First-principles data

Crystal & Space group & System & Functional & Result \\
\hline
La2H4S & R-3m & - & r2SCAN meta-GGA & mean phonon frequency ⟨ω⟩ for La atoms 126 1/cm; mean phonon frequency ⟨ω⟩ for H atoms 876 1/cm; mean phonon frequency ⟨ω⟩ for S atoms 213 1/cm \\
CrAl2GaS6 & C2/c & at a temperature of 600 K & r2SCAN meta-GGA & lattice heat conductivity 2.4 W/mK; κ_lat without phonon-isotope scattering 2.4 W/mK; lattice contribution to the thermal conductivity with 100 nm grains 1.7 W/mK; lattice thermal diffusivity 1.1 mm²/s; isochoric heat capacity per unit volume 2.09 MJ/(m³ K); Cv-weighted anharmonic phonon linewidth as % of frequency 4.6 \\
FeMnTaGe & F-43m & at a temperature of 600 K & r2SCAN meta-GGA & lattice heat conductivity 10 W/mK; κ_lat without phonon-isotope scattering 11 W/mK; lattice contribution to the thermal conductivity with 100 nm grains 7.5 W/mK; lattice thermal diffusivity 3.2 mm²/s; isochoric heat capacity per unit volume 3.19 MJ/(m³ K); Cv-weighted anharmonic phonon linewidth as % of frequency 0.79 \\
La2OS2 & P2_1/c & - & r2SCAN meta-GGA & mean phonon frequency ⟨ω⟩ for La atoms 122 1/cm; mean phonon frequency ⟨ω⟩ for O atoms 339 1/cm; mean phonon frequency ⟨ω⟩ for S atoms 207 1/cm \\